* Ge2SbS3 (space group #11): r2SCAN+rVV10 ε1 at 633 nm 9.9, imaginary dielectric function ε2(633 nm) 5.4
* TiNiAl2 (space group #123): r2SCAN ε1 at 633 nm -0.53, imaginary dielectric function ε2(633 nm) 17
* CaAg4In6 (space group #121): r2SCAN ε1 at 633 nm -19, imaginary dielectric function ε2(633 nm) 21
* La2Sb2TeS (space group #99): r2SCAN+rVV10 ε1 at 633 nm 3.1, imaginary dielectric function ε2(633 nm) 4.1
* Sr2CaSn9 (space group #123): r2SCAN ε1 at 633 nm -31, imaginary dielectric function ε2(633 nm) 20
* ZrPtAl (space group #190): r2SCAN ε1 at 633 nm 7.4, imaginary dielectric function ε2(633 nm) 27
* TiMnCo2Ir2Ga2 (space group #115): r2SCAN ε1 at 633 nm 17, imaginary dielectric function ε2(633 nm) 21
* Sr2MgNi2 (space group #71): r2SCAN ε1 at 633 nm -4.3, imaginary dielectric function ε2(633 nm) 17
* A15 Ta3Au (space group Pm-3n): r2SCAN ε1 at 633 nm -1.2, imaginary dielectric function ε2(633 nm) 31
* Ba2Mg3ZnGe4 (space group #115): r2SCAN ε1 at 633 nm 11, imaginary dielectric function ε2(633 nm) 13
* Ti3Mn3SiAs2 (space group P-62m): r2SCAN ε1 at 633 nm 0.71, imaginary dielectric function ε2(633 nm) 27
* Sb3As (space group #25): r2SCAN+rVV10 ε1 at 633 nm -3.2, imaginary dielectric function ε2(633 nm) 38
* IrPd3Al4 (space group #146): r2SCAN ε1 at 633 nm 0.67, imaginary dielectric function ε2(633 nm) 20
* TiRh4Zn2Sn (space group P4/mmm): r2SCAN ε1 at 633 nm 13, imaginary dielectric function ε2(633 nm) 24
* Y3Ga9Al2 (space group #71): r2SCAN ε1 at 633 nm -11, imaginary dielectric function ε2(633 nm) 31
* Y4NiPd3 (space group Pm): r2SCAN ε1 at 633 nm -2.2, imaginary dielectric function ε2(633 nm) 16
* In3Ga (space group #59): r2SCAN ε1 at 633 nm -39, imaginary dielectric function ε2(633 nm) 23
* RhAgZn2 (space group P4/mmm): r2SCAN ε1 at 633 nm 2.4, imaginary dielectric function ε2(633 nm) 13
* Y3Ni7Cu2 (space group #166): r2SCAN ε1 at 633 nm -7.7, imaginary dielectric function ε2(633 nm) 20
* AgAuTeSe3 (space group #11): r2SCAN+rVV10 ε1 at 633 nm 9.4, imaginary dielectric function ε2(633 nm) 15
* V2CrNi9 (space group #123): r2SCAN ε1 at 633 nm -2.3, imaginary dielectric function ε2(633 nm) 43
* Ti2FeAu (space group #123): r2SCAN ε1 at 633 nm 1.1, imaginary dielectric function ε2(633 nm) 16
* BaMgGe (space group P4/nmm): r2SCAN ε1 at 633 nm 18, imaginary dielectric function ε2(633 nm) 21
* SrRhGeSi2 (space group #107): r2SCAN ε1 at 633 nm -7.8, imaginary dielectric function ε2(633 nm) 12